Calculated properties

[r²SCAN] Cl:CdS in the wurtzite (P6₃mc) structure at [Cl] = 5.5×10²⁰ cm⁻³, i.e. 2.78% of the S sites, periodically arranged neutral dopants, cell fixed to the undoped r2SCAN+rVV10 one (remark: not checked against measurements): mean Δa/a0 (free cell) = 0.270 %, lattice strain parallel to c on releasing the cell constraint = 0.366 %, strain ⊥ c expected on cell optimisation = 0.222 %, relative change in lattice parameter per unit dopant concentration = 4.87 Å3, calculated band gap change due to dopant-induced lattice strain alone = -0.023 eV
[r²SCAN] InGaZnO₄ in the R3m structure with 11.1% Mn occupancy of the Ga positions (dopant density 1.4×10²¹ cm⁻³), crystal with Ga and Zn segregated by layer, superlattice of neutral dopant atoms, dopant-free r2SCAN cell parameters (remark: not checked against measurements): mean Δa/a0 (free cell) = 0.033 %, lattice strain parallel to c on releasing the cell constraint = -0.259 %, strain ⊥ c expected on cell optimisation = 0.178 %, relative change in lattice parameter per unit dopant concentration = 0.24 Å3, calculated band gap change due to dopant-induced lattice strain alone = 0.004 eV
[r²SCAN] diamond (Fd-3m) with Bi on 3.12% of the C sites (5.5×10²¹ cm⁻³), periodic array of neutral dopants, at the undoped r2SCAN lattice: mean Δa/a0 (free cell) = 3.961 %, relative change in lattice parameter per unit dopant concentration = 7.15 Å3
[r²SCAN] GaAs (F-43m) with Sc on 6.25% of the Ga sites (1.4×10²¹ cm⁻³), periodic array of neutral dopants, at the undoped r2SCAN lattice: mean Δa/a0 (free cell) = 0.569 %, relative change in lattice parameter per unit dopant concentration = 4.14 Å3
[r²SCAN] Ge-doped InGaZnO₄ (R3m, 4% of In sites, 4.9×10²⁰ cm⁻³), crystal with Ga and Zn segregated by layer, superlattice of neutral dopant atoms, dopant-free r2SCAN cell parameters (remark: not checked against measurements): mean Δa/a0 (free cell) = -0.077 %, lattice strain parallel to c on releasing the cell constraint = 0.094 %, strain ⊥ c expected on cell optimisation = -0.163 %, relative change in lattice parameter per unit dopant concentration = -1.57 Å3, calculated band gap change due to dopant-induced lattice strain alone = 0.005 eV
[r²SCAN] cubic BN (F-43m) with Zn on 1.56% of the B sites (1.3×10²¹ cm⁻³), periodic array of neutral dopants, at the undoped r2SCAN lattice (remark: not checked against measurements): mean Δa/a0 (free cell) = 0.428 %, relative change in lattice parameter per unit dopant concentration = 3.22 Å3, calculated band gap change due to dopant-induced lattice strain alone = -0.017 eV
[r²SCAN] rutile GeO₂ (P42/mnm) containing 2.2×10²¹ cm⁻³ substitutional Si on Ge sites (6.25% site fraction), neutral dopants on a regular lattice, r2SCAN cell of the dopant-free crystal (remark: not checked against measurements): mean Δa/a0 (free cell) = -0.351 %, lattice strain parallel to c on releasing the cell constraint = -0.439 %, strain ⊥ c expected on cell optimisation = -0.307 %, relative change in lattice parameter per unit dopant concentration = -1.57 Å3, calculated band gap change due to dopant-induced lattice strain alone = 0.151 eV
[r²SCAN] InN (P63mc) with O on 2.78% of the N sites (8.9×10²⁰ cm⁻³), periodic array of neutral dopants, at the undoped r2SCAN lattice (remark: not checked against measurements): mean Δa/a0 (free cell) = 0.099 %, lattice strain parallel to c on releasing the cell constraint = 0.145 %, strain ⊥ c expected on cell optimisation = 0.076 %, relative change in lattice parameter per unit dopant concentration = 1.11 Å3
[r²SCAN] BP (F-43m) with Te on 6.25% of the P sites (2.7×10²¹ cm⁻³), periodic array of neutral dopants, at the undoped r2SCAN lattice (remark: not checked against measurements): mean Δa/a0 (free cell) = 0.974 %, relative change in lattice parameter per unit dopant concentration = 3.64 Å3, calculated band gap change due to dopant-induced lattice strain alone = 0.040 eV
[r²SCAN] 7.6×10²⁰ cm⁻³ Zn-doped SiC (polytype 3C, F-43m, C-site dopant fraction 1.56%), neutral dopants on a regular lattice, r2SCAN cell of the dopant-free crystal (remark: not checked against measurements): mean Δa/a0 (free cell) = 0.381 %, relative change in lattice parameter per unit dopant concentration = 5.04 Å3, calculated band gap change due to dopant-induced lattice strain alone = 0.007 eV
[r²SCAN] cubic BN (F-43m) with Si on 1.56% of the N sites (1.3×10²¹ cm⁻³), periodic array of neutral dopants, at the undoped r2SCAN lattice, site symmetry 3m (remark: not checked against measurements; another form is close in energy, and other methods may prefer it): mean Δa/a0 (free cell) = 0.553 %, relative change in lattice parameter per unit dopant concentration = 4.16 Å3, calculated band gap change due to dopant-induced lattice strain alone = -0.022 eV
[r²SCAN] SiGe (F-43m) with Cd on 6.25% of the Si sites (1.5×10²¹ cm⁻³), ordered alloy, periodic array of neutral dopants, at the undoped r2SCAN lattice (remark: not checked against measurements): mean Δa/a0 (free cell) = 0.495 %, relative change in lattice parameter per unit dopant concentration = 3.38 Å3, calculated band gap change due to dopant-induced lattice strain alone = 0.023 eV